First-principles data

Zn3Mg6Sr2 (space group P31m), neutral Sr vacancy (V_Sr), 33-atom simulation cell by SOGGA -> electronic density of states near the Fermi level (within about 0.4 eV) 0.610 states/eV per atom
W2N3 (space group P63/mmc), F substituting for N (6-fold site), 16.7% F by r2SCAN+rVV10 -> electronic density of states near the Fermi level (within about 0.4 eV) 0.450 states/eV per atom
Pt2CoSc (space group P4/mmm) by r2SCAN meta-GGA -> electronic density of states near the Fermi level (within about 0.4 eV) 0.487 states/eV per atom, near-E_F spin polarization -63.77 %, maximum spin magnetic moment on a single atom 1.890 Bohr magnetons
Ti5Si2Bi (space group Fmmm), As substituting for Si, 1 in 8 by HSE12s -> electronic density of states near the Fermi level (within about 0.4 eV) 0.686 states/eV per atom
Nb3Rh (space group Pm-3n), Li substituting for Nb, 1 in 24 by HSE06 hybrid DFT -> electronic density of states near the Fermi level (within about 0.4 eV) 0.519 states/eV per atom
NiPtY2C (space group P4/mmm), neutral Pt vacancy (V_Pt), 30-atom simulation cell by N12 -> electronic density of states near the Fermi level (within about 0.4 eV) 0.534 states/eV per atom
BaCa (space group R-3m), Y substituting for Ca, 1 in 16 by r2SCAN+SOC -> electronic density of states near the Fermi level (within about 0.4 eV) 1.442 states/eV per atom
ordered W0.5Mo0.5STe (space group P2_1/m), Sb atom occupying a Mo lattice site (Sb_Mo), substitution level 1/4 by rVV10 -> electronic density of states near the Fermi level (within about 0.4 eV) 0.438 states/eV per atom
VTa3NbC5 (space group R3m) by optB88-vdW -> electronic density of states near the Fermi level (within about 0.4 eV) 0.393 states/eV per atom
GaHf4C3 (space group P6_3/mmc), Si atom occupying a C lattice site (Si_C) (site 2 of 2), substitution level 1/18 by r2SCAN meta-GGA -> electronic density of states near the Fermi level (within about 0.4 eV) 0.192 states/eV per atom
Al3Au2PtZr2Hf (space group Amm2), Ag atom occupying an Au lattice site (Ag_Au), x_Ag = 12.5% by HSE06 hybrid DFT -> electronic density of states near the Fermi level (within about 0.4 eV) 0.294 states/eV per atom
NiCoRu6W8 (space group Cmmm) by DFT-LDA -> electronic density of states near the Fermi level (within about 0.4 eV) 0.835 states/eV per atom
Ag7Rh (space group Fm-3m) by WC -> electronic density of states near the Fermi level (within about 0.4 eV) 0.491 states/eV per atom
MoTiS2Se2 (space group Pm), neutral S vacancy (V_S) (site 2 of 4), 24-atom simulation cell by GFN1-xTB (tight binding) -> electronic density of states near the Fermi level (within about 0.4 eV) 0.579 states/eV per atom
CuSrGe (space group P6_3/mmc) by r2SCAN meta-GGA -> electronic density of states near the Fermi level (within about 0.4 eV) 0.643 states/eV per atom
In3AuPd5 (space group P6_3/mcm) by GGA-PBEsol -> electronic density of states near the Fermi level (within about 0.4 eV) 0.355 states/eV per atom